| Crystal | Symmetry | Case | Method | Remark | Result | lab value |
|---|---|---|---|---|---|---|
| Ti3Co | Immm | - | WC | - | density of states within about 0.2 eV of the Fermi energy 1.194 states/eV per atom; average band velocity magnitude at EF 2.427 10⁵ m/s | - |
| triclinic ordered La₂Se₂.₅S₀.₅ | P1̄ | - | DFT-r2SCAN | - | reciprocal of the direction-averaged inverse hole effective mass 1.100 m_0; polycrystalline shear modulus in the Voigt-Reuss-Hill approximation 18.68 GPa; VRH-averaged elastic modulus E 48.55 GPa; polycrystalline Poisson's ratio ν (Hill average) 0.300; longitudinal wave speed cL in a polycrystal 3.693 km/s | - |
| cubic Al₄P₃N | P4̄3m | - | DFT (LDA) | - | formation energy from the elements -0.74 eV/atom | - |
| Ge6S3Se2Te | C2/m | - | PET-MAD-S 1.6 (machine-learned potential) | - | minimum optical phonon frequency ω_min at the Γ point (imaginary modes negative) -112.3 1/cm | - |
| orthorhombic Al₅Sb₃Te₃ | Pmm2 | - | rMS-RPBEl | - | average volume per atom 32.1 Å³ per atom | - |
| α-tin monosulfide | Pnma | +1.2% biaxial strain parallel to (010) | DFT-HSE06 | - | calculated minimum direct band gap 1.794 eV | unstrained SnS (orthorhombic, Pnma): smallest direct gap 1.3 eV (bulk) |
| In4NAs3 | P3m1 | at 1.5 GPa | DFT-PBEsol | - | minimum optical phonon frequency ω_min at the Γ point (imaginary modes negative) 29.23 1/cm | - |
| Cs3RbTe2 | P-4m2 | - | PET-OMAD-S (machine-learned potential) | without LO-TO splitting | highest Γ-point phonon frequency 81 1/cm | - |
| orthorhombic BaCa₃SbTe₂Cl | Immm | - | DFT (LDA) | doubtful: it includes the strain energy of another functional's geometry | alloy formation enthalpy from the I4/mmm parent compounds Ba₄SbTe₂Cl and Ca₄SbTe₂Cl 35.53 meV per atom | - |
| rhombohedral dizirconium carbide | R3̄m | - | AM05 | - | density of states within about 0.2 eV of the Fermi energy 0.538 states/eV per atom; average band velocity magnitude at EF 3.839 10⁵ m/s; directionally averaged bare plasma frequency 3.772 eV; ωp (basal plane) 4.140 eV; free-carrier plasma energy in the c direction 2.899 eV; bulk resistivity × MFP, directional mean 15.53 10⁻¹⁶ Ω m² | - |
| monoclinic ScLu₂AlO₆ | C2/m | - | SG4 | - | me* 0.53 m_0 | - |
| rhombohedral NaFePb₂O₆ | R3 | - | r²SCAN+rVV10 | - | average volume per atom 12.7 Å³ per atom | - |